DFT results

Q: What does r2SCAN give for a Zn atom (bonded to 4 O; 3.94 Å from the defect) at interstitial H (charge +1; as a hydroxyl; nearest metals Ga at 2.4 Å, Ga at 2.4 Å, Ga at 2.9 Å, Ga at 3.1 Å and Ga at 3.7 Å) in non-crystalline Ga-Zn oxide of metal composition Ga:Zn = 1:1 (remark: such values missed their lab check; a learned potential made the glass)?
A: The electric quadrupole interaction constant C_Q(⁶⁷Zn) is 27.3 MHz and the asymmetry η_Q of the quadrupole coupling tensor is 0.89.

Task: estimate the rev-vdW-DF2 on r²SCAN+rVV10 geometries result for the reaction Si-O + HF → Si-F + H-O of one molecule with one Si-O bond in low-k organosilicate glass (SiCOH) with a 2:3 CH3:Si ratio (Si27C18O45H54 supercell) (lowest located in a site search for this bond type) (remark: barely checked against measurements; the glass is a bond-switching model; probably about 0.2 eV too low, to judge by coupled cluster on molecules).
Answer: transition-state energy relative to the gas-phase molecule and pristine glass 0.57 eV

Q: What does r²SCAN+rVV10 give for Si(nPr)Cl3 adsorbed on amorphous Si3N4 with 4.3 NH2 and 4.3 NH per nm² (coverage 0.86 × 10¹⁴ cm⁻², molecular state) (remark: one small patch, and a learned potential made the glass; the surface is metastable, as it has a lower form)?
A: The Bader net charge on the adsorbed molecule or its fragments is -0.01 e and the vacuum-level change caused by the adsorbate is 0.24 eV.

Task: estimate the ωB97M-V without VV10//ωB97X-D3(BJ) result for gaseous SiCl3(NEtMe) (name: trichloro(ethylmethylamino)silane) (remark: not checked against measurements).
Answer: static electronic polarizability (α_xx + α_yy + α_zz)/3 16.2 Å³

Task: estimate the RPBE + dilute-defect thermodynamics result for W5Si3 (pentatungsten trisilicide) in No. 140 (W-rich by 0.2 at.%) (remark: the same calculation in r2SCAN missed its lab check on diffusion in compounds).
Answer: apparent activation energy for diffusion parallel to c by the Si vacancy mechanism at 300 °C, formation and migration energies combined 1.40 eV, apparent activation energy for diffusion parallel to c by the W vacancy mechanism at 300 °C, formation and migration energies combined 3.21 eV and effective diffusion activation energy, interstitial Si, c direction, 300 °C, including formation and migration contributions 5.40 eV

Q: What does PBEsol (partly with r²SCAN force constants) + T-matrix and Boltzmann transport give for a Ta atom occupying a Hf lattice site (Ta_Hf) in monoclinic hafnium oxide in No. 14 (defect charge +1, conc. 1E20 cm-3, w/o free-carrier scattering, directional avg.) (remark: the same calculation in r2SCAN missed its lab check on dopants that give free carriers; the defect's scattering is probably a little low; the change in the bonds probably reaches beyond the atoms calculated; the host's anharmonic force constants fit less well than usual)?
A: The phonon heat conductivity at a temperature of 200 K is 21.3 W/mK, the phonon heat conductivity at a temperature of 400 K is 9.38 W/mK and the phonon heat conductivity at a temperature of 600 K is 6.24 W/mK.

Q: What does r2SCAN give for a Zn atom (neighbours O at 1.91, 1.96, 1.96 and 2.15 Å; nearest metal Zn at 2.87 Å; 2.56 Å from the defect) at interstitial H (charge +1; as a hydroxyl; nearest metals Zn at 2.5 Å, Zn at 2.5 Å, Zn at 2.6 Å, Zn at 2.7 Å and Ga at 3.2 Å) in amorphous multicomponent oxide with In, Ga and Zn cations in a mole ratio of 1:1:4 (remark: such values missed their lab check; a learned potential made the glass)?
A: The electric quadrupole interaction constant C_Q(⁶⁷Zn) is -21.5 MHz and the asymmetry η_Q of the quadrupole coupling tensor is 0.89.

Q: What does ωB97M-V//ωB97X-D3(BJ) give for gaseous OsO2F2 (name: difluorodioxoosmium)?
A: The ΔE_relax (cation, neutral geometry → cation geometry) is -0.42 eV and the energy change of the anion on relaxation from the neutral geometry is -0.75 eV.